Li4NaF5 [I4/mmm] was studied in PBE+D4, where its theoretical smallest direct gap equals 7.973 eV. Within GW (G0W0 from PBE), YInN₂ [P3m1] is found to have a theoretical smallest direct gap of 1.176 eV. La₂YLuO₆ [Pm] (lattice fixed to that of La₂YScO₆) was studied in HSE03, where its theoretical smallest direct gap equals 4.451 eV. Within DFT-PBE, PbHfMoO6 [F-43m] (on the lattice of BaHfMoO6) is found to have a theoretical smallest direct gap of 1.310 eV.